Simulation summary

In0.1875Al0.3125Ga0.5P/GaAs on GaAs(001) by HSE06+SOC => electron barrier from the first layer into the second -0.0903 eV, hole barrier from the first layer into the second -0.551 eV, calculated first layer's gap 1.95 eV, calculated second layer's gap 1.30 eV
β-Al0.25In0.5Ga1.25O3/β-Al0.25Ga1.75O3 on β-Al0.75In0.5Ga0.75O3(010) by a dielectric-dependent hybrid+SOC => electron barrier from the first layer into the second 0.428 eV, calculated first layer's gap 4.56 eV, calculated second layer's gap 5.06 eV
AlP0.0625As0.9375/Al0.875Ga0.125As0.125P0.875, strained to GaAs (001) by HSE06+SOC => electron barrier from the first layer into the second -0.318 eV, hole barrier from the first layer into the second 0.194 eV, calculated first layer's gap 1.99 eV, calculated second layer's gap 1.86 eV
Si/Si0.46875Ge0.53125 on Si0.6875Ge0.3125(001) by HSE06+SOC => electron barrier from the first layer into the second 0.385 eV, hole barrier from the first layer into the second -0.392 eV, calculated first layer's gap 0.918 eV, calculated second layer's gap 0.911 eV
In0.8125Al0.1875As0.1875P0.8125/In0.875Ga0.125As0.9375P0.0625 on InP(001) by HSE06+SOC => electron barrier from the first layer into the second -0.592 eV, hole barrier from the first layer into the second -0.502 eV, calculated first layer's gap 1.52 eV, calculated second layer's gap 0.426 eV
In0.5Ga0.5As/In0.125Ga0.875As on InP(001) by HSE06+SOC => electron barrier from the first layer into the second 0.102 eV, hole barrier from the first layer into the second -0.138 eV, calculated first layer's gap 0.652 eV, calculated second layer's gap 0.616 eV
β-Ga2O3/β-AlGa0.5In0.5O3, strained to β-In0.25Ga1.75O3 (−201) by a dielectric-dependent hybrid+SOC => electron barrier from the first layer into the second 0.440 eV, calculated first layer's gap 4.80 eV, calculated second layer's gap 5.12 eV
Al0.3125Ga0.6875As0.3125Sb0.6875/Al0.8125Ga0.1875As0.1875Sb0.8125 on GaSb(001) by HSE06+SOC => electron barrier from the first layer into the second 0.399 eV, hole barrier from the first layer into the second 0.236 eV, calculated first layer's gap 0.729 eV, calculated second layer's gap 1.36 eV